Calculated properties

Calculations on WMn2B4 (space group Immm) with r2SCAN yield an average atomic basin volume of tungsten from Bader analysis of 11.4 Å³, an average atomic basin volume of manganese from Bader analysis of 9.0 Å³ and an average atomic basin volume of boron from Bader analysis of 7.6 Å³.
With r2SCAN, we obtain for BaAu₄Sn₁₂ (space group Im-3) an average atomic basin volume of barium from Bader analysis of 28.4 Å³, an average atomic basin volume of gold from Bader analysis of 26.3 Å³ and an average atomic basin volume of tin from Bader analysis of 26.5 Å³.
With r2SCAN, we obtain for Zr₃TiCo₃ (space group C2/m) a modulus of rigidity (G) of 39.5 GPa, a Young's modulus E of 108 GPa, a Poisson ratio of 0.36, a density of 7.20 g/cc, a bulk modulus B of 131 GPa and a universal anisotropy index A^U of 0.77.
With r2SCAN+rVV10, we obtain for C19H3Cl9N2S2 (space group P-1) an average net Bader charge per C atom of 0.12 e, an average net Bader charge per H atom of 0.06 e, an average net Bader charge per N atom of -0.74 e, an average net Bader charge per S atom of 0.28 e and an average net Bader charge per Cl atom of -0.17 e.
With r2SCAN, we obtain for Mn₃Ga₄ (space group C2/m) a largest on-site spin moment (sphere-integrated) of 3.47 μB.
With r2SCAN, we obtain for Rh₃Zn₄ (space group R-3) an unscreened plasma energy of the conduction electrons of 4.50 eV, a lowest unscreened intraband plasma energy over electric-field directions of 4.33 eV, a first (lowest) plasmon energy of 13.72 eV, a plasmonic figure of merit −ε′/ε″ at 633 nm of 0.12, a solar absorptivity of the opaque material of 41 % and a T_lum (film thickness 10 nm) of 24 %.
With r2SCAN+rVV10, we obtain for PdVSe5 (space group Cmcm) a nearest-neighbour bond length d(Pd–Se) of 2.51 Å and a nearest-neighbour bond length d(V–Se) of 2.51 Å.
With r2SCAN, we obtain for TaCoGa (space group P-62m) an elastic tensor component C11 of 341 GPa, an elastic tensor component C12 of 131 GPa, an elastic tensor component C13 of 154 GPa, an elastic tensor component C33 of 302 GPa and an elastic tensor component C44 of 135 GPa.
With r2SCAN, we obtain for Na₈P₈O₂₄·6H₂O (space group P-1) an elastic tensor component C44 of 16.4 GPa, an elastic tensor component C55 of 16.0 GPa, an elastic tensor component C66 of 20.4 GPa, an elastic tensor component C14 of -2.0 GPa, an elastic tensor component C15 of 1.1 GPa and an elastic tensor component C16 of -2.5 GPa.
Calculations on Cs₃PbCd₂Cl₉ (space group P-3m1) with r2SCAN+rVV10 yield a normalized first moment of the occupied Cd 4d projected density of states about the VBM of -7.42 eV, a Cl 3p orbital occupancy per atom of 5.7 and a normalized first moment of the occupied Cl 3p projected density of states about the VBM of -2.03 eV.
With r2SCAN+rVV10, we obtain for NaTlPb₂Br₆ (space group R3) a distance to the convex hull of 63 meV per atom, an energy of cohesion of 3.00 eV/atom, a density of 5.27 g/cc and a formation energy with SOC of -1.064 eV/atom.
Calculations on La₄PdIn₁₂ (space group Im-3m) with r2SCAN yield an imaginary part of the dielectric constant due to interband transitions at 0.5 eV of 89, an imaginary part of the dielectric constant due to interband transitions at 0.75 eV of 65, an imaginary part of the dielectric constant due to interband transitions at 1 eV of 53, an imaginary part of the dielectric constant due to interband transitions at 1.25 eV of 40, an imaginary part of the dielectric constant due to interband transitions at 1.5 eV of 41 and an imaginary part of the dielectric constant due to interband transitions at 2 eV of 23.
With r2SCAN, we obtain for Y₄MgZn₂Al (space group R-3m) a magnitude of e²qQ/h at the Zn site of 1.95 MHz, a position of the highest-frequency peak in the zinc NQR spectrum of 0.585 MHz, a zz component of the Al electric-field-gradient tensor in its principal axis system of 0.09 ×10²¹ V/m², an Al quadrupolar asymmetry parameter η_Q of 0.00, a magnitude of e²qQ/h at the Al site of 0.314 MHz and a position of the highest-frequency peak in the aluminum NQR spectrum of 0.094 MHz.
Calculations on Sc3AgAl3Si2 (space group P-62m) with r2SCAN yield a volume of 17.5 Å^3/atom.
Calculations on TmRu₂Si₂ (space group I4/mmm) with r2SCAN yield a reflectance (λ = 450 nm) of 39 %, a reflectance (λ = 550 nm) of 46 %, a reflectance (λ = 633 nm) of 46 % and a reflectance (λ = 650 nm) of 46 %.
With r2SCAN+rVV10, we obtain for C₁₂H₁₄Cl₂O₅S (space group P-1) a C 2p orbital occupancy per atom of 2.7, a normalized first moment of the occupied C 2p projected density of states about the VBM of -5.40 eV, a H 1s orbital occupancy per atom of 0.6, a normalized first moment of the occupied H 1s projected density of states about the VBM of -6.10 eV, an O 2p orbital occupancy per atom of 4.7 and a normalized first moment of the occupied O 2p projected density of states about the VBM of -4.22 eV.